Simulation summary

Task: estimate the MS-B86bl result for the YFe4Si2 (100) surface (P42/mnm, #136) (slab thickness = 3.5 Å).
Answer: computed band gap Eg 0.00 eV